Simulation summary

formula & method & E_a from the adsorbed reactant [eV] & E_TS relative to the gas-phase reactant [eV] \\
\hline
elementary step MoOBr₄* + * → MoBr₄* + O* on Mo₃Si(110) with Si termination & RPBE//rev-vdW-DF2 & 0.47 & -1.41 \\